First-principles data

| crystal | space group | functional | result |
|---|---|---|---|
| HfPd<sub>6</sub>Sn | #123 | r²SCAN | elastic tensor component C<sub>11</sub> 258 GPa; elastic tensor component C<sub>12</sub> 139 GPa; elastic tensor component C<sub>13</sub> 139 GPa; elastic tensor component C<sub>33</sub> 249 GPa; elastic tensor component C<sub>44</sub> 90.7 GPa; elastic tensor component C<sub>66</sub> 91.8 GPa |
| Na3NpO4(OH)2·2H2O | P21/c | r²SCAN | elastic tensor component C<sub>11</sub> 68.3 GPa; elastic tensor component C<sub>12</sub> 21.3 GPa; elastic tensor component C<sub>13</sub> 24.6 GPa; elastic tensor component C<sub>22</sub> 67.9 GPa; elastic tensor component C<sub>23</sub> 18.9 GPa; elastic tensor component C<sub>33</sub> 67.2 GPa |
| ordered Ta<sub>4.5</sub>Nb<sub>0.5</sub>Se<sub>0.5</sub>S<sub>1.5</sub> | #99 | r2SCAN+rVV10 | elastic tensor component C<sub>11</sub> 265 GPa; elastic tensor component C<sub>12</sub> 139 GPa; elastic tensor component C<sub>13</sub> 45.6 GPa; elastic tensor component C<sub>33</sub> 113 GPa; elastic tensor component C<sub>44</sub> 37.0 GPa; elastic tensor component C<sub>66</sub> 113 GPa |
| Ga<sub>4</sub>Mn<sub>2</sub>Sc | #139 | r²SCAN | elastic tensor component C<sub>11</sub> 183 GPa; elastic tensor component C<sub>12</sub> 64.5 GPa; elastic tensor component C<sub>13</sub> 35.0 GPa; elastic tensor component C<sub>33</sub> 198 GPa; elastic tensor component C<sub>44</sub> 39.4 GPa; elastic tensor component C<sub>66</sub> 83.7 GPa |
| NaAlH3BP2O10 | C2/c | r²SCAN | elastic tensor component C<sub>46</sub> -7.1 GPa |
| N<sub>2</sub>ScTa | #160 | r²SCAN | elastic tensor component C<sub>11</sub> 565 GPa; elastic tensor component C<sub>12</sub> 142 GPa; elastic tensor component C<sub>13</sub> 124 GPa; elastic tensor component C<sub>33</sub> 637 GPa; elastic tensor component C<sub>44</sub> 163 GPa; elastic tensor component C<sub>14</sub> -9.8 GPa |
| In<sub>5</sub>S<sub>12</sub>Y<sub>3</sub> | #11 | r²SCAN | elastic tensor component C<sub>11</sub> 122 GPa; elastic tensor component C<sub>12</sub> 48.0 GPa; elastic tensor component C<sub>13</sub> 50.1 GPa; elastic tensor component C<sub>22</sub> 123 GPa; elastic tensor component C<sub>23</sub> 30.0 GPa; elastic tensor component C<sub>33</sub> 97.1 GPa |
| MnNbTi | #107 | r²SCAN | elastic tensor component C<sub>11</sub> 342 GPa; elastic tensor component C<sub>12</sub> 90.0 GPa; elastic tensor component C<sub>13</sub> 116 GPa; elastic tensor component C<sub>33</sub> 285 GPa; elastic tensor component C<sub>44</sub> 63.8 GPa; elastic tensor component C<sub>66</sub> 26.2 GPa |
| IrLa<sub>2</sub>Rh<sub>3</sub>Si<sub>4</sub> | #115 | r²SCAN | elastic tensor component C<sub>11</sub> 264 GPa; elastic tensor component C<sub>12</sub> 121 GPa; elastic tensor component C<sub>13</sub> 87.4 GPa; elastic tensor component C<sub>33</sub> 161 GPa; elastic tensor component C<sub>44</sub> 104 GPa; elastic tensor component C<sub>66</sub> 129 GPa |
| C28H34CdN6O10 | P-1 | r2SCAN+rVV10 | elastic tensor component C<sub>44</sub> 12.4 GPa; elastic tensor component C<sub>55</sub> 5.5 GPa; elastic tensor component C<sub>66</sub> 13.2 GPa; elastic tensor component C<sub>14</sub> 1.0 GPa; elastic tensor component C<sub>15</sub> 0.3 GPa; elastic tensor component C<sub>16</sub> 5.0 GPa |
| Sr2Al3Si | Pmm2 | r²SCAN | elastic tensor component C<sub>11</sub> 125 GPa; elastic tensor component C<sub>12</sub> 14.8 GPa; elastic tensor component C<sub>13</sub> 35.2 GPa; elastic tensor component C<sub>22</sub> 76.5 GPa; elastic tensor component C<sub>23</sub> 12.8 GPa; elastic tensor component C<sub>33</sub> 135 GPa |
| LaNiGa2 | Cmcm | r²SCAN | elastic tensor component C<sub>11</sub> 163 GPa; elastic tensor component C<sub>12</sub> 53.0 GPa; elastic tensor component C<sub>13</sub> 83.8 GPa; elastic tensor component C<sub>22</sub> 126 GPa; elastic tensor component C<sub>23</sub> 47.4 GPa; elastic tensor component C<sub>33</sub> 138 GPa |
| AgVO(AsO4) | C2/c | r2SCAN+U | elastic tensor component C<sub>46</sub> 12.2 GPa |
| AgGeInSe<sub>4</sub> | #82 | r2SCAN+rVV10 | elastic tensor component C<sub>11</sub> 46.4 GPa; elastic tensor component C<sub>12</sub> 18.1 GPa; elastic tensor component C<sub>13</sub> 30.6 GPa; elastic tensor component C<sub>33</sub> 44.3 GPa; elastic tensor component C<sub>44</sub> 21.0 GPa; elastic tensor component C<sub>66</sub> 13.5 GPa |
| Hf3ZrGe2 | Fmm2 | r²SCAN | elastic tensor component C<sub>11</sub> 266 GPa; elastic tensor component C<sub>12</sub> 74.1 GPa; elastic tensor component C<sub>13</sub> 74.4 GPa; elastic tensor component C<sub>22</sub> 259 GPa; elastic tensor component C<sub>23</sub> 84.5 GPa; elastic tensor component C<sub>33</sub> 249 GPa |
| GaMn<sub>3</sub>Ni<sub>4</sub> | #139 | r²SCAN | elastic tensor component C<sub>11</sub> 261 GPa; elastic tensor component C<sub>12</sub> 45.7 GPa; elastic tensor component C<sub>13</sub> 155 GPa; elastic tensor component C<sub>33</sub> 198 GPa; elastic tensor component C<sub>44</sub> 126 GPa; elastic tensor component C<sub>66</sub> 71.0 GPa |
| CuScZr<sub>2</sub> | #99 | r²SCAN | elastic tensor component C<sub>11</sub> 156 GPa; elastic tensor component C<sub>12</sub> 43.9 GPa; elastic tensor component C<sub>13</sub> 69.0 GPa; elastic tensor component C<sub>33</sub> 126 GPa; elastic tensor component C<sub>44</sub> 56.3 GPa; elastic tensor component C<sub>66</sub> 32.7 GPa |
| Au<sub>5</sub>Sr<sub>7</sub> | #12 | r²SCAN | elastic tensor component C<sub>46</sub> -0.3 GPa |
| RhGa2Sn | Cmcm | r²SCAN | elastic tensor component C<sub>11</sub> 135 GPa; elastic tensor component C<sub>12</sub> 99.1 GPa; elastic tensor component C<sub>13</sub> 88.6 GPa; elastic tensor component C<sub>22</sub> 258 GPa; elastic tensor component C<sub>23</sub> 63.3 GPa; elastic tensor component C<sub>33</sub> 147 GPa |
| Al<sub>2</sub>O<sub>12</sub>Se<sub>3</sub> | #148 | r²SCAN | elastic tensor component C<sub>15</sub> 2.7 GPa |
| CuNi<sub>6</sub>Ti | #123 | r²SCAN | elastic tensor component C<sub>11</sub> 347 GPa; elastic tensor component C<sub>12</sub> 97.9 GPa; elastic tensor component C<sub>13</sub> 174 GPa; elastic tensor component C<sub>33</sub> 282 GPa; elastic tensor component C<sub>44</sub> 136 GPa; elastic tensor component C<sub>66</sub> 60.1 GPa |
| ThRhSb | F-43m | r2SCAN+rVV10 | elastic tensor component C<sub>11</sub> 217 GPa; elastic tensor component C<sub>12</sub> 77.9 GPa; elastic tensor component C<sub>44</sub> 37.7 GPa |
| Al<sub>7</sub>Ga<sub>4</sub>Y<sub>3</sub> | #12 | r²SCAN | elastic tensor component C<sub>44</sub> 61.0 GPa; elastic tensor component C<sub>55</sub> 39.4 GPa; elastic tensor component C<sub>66</sub> 59.1 GPa; elastic tensor component C<sub>15</sub> -13.7 GPa; elastic tensor component C<sub>25</sub> 4.5 GPa; elastic tensor component C<sub>35</sub> 6.4 GPa |
| IrO<sub>4</sub>Pd | #10 | r²SCAN | elastic tensor component C<sub>46</sub> 8.0 GPa |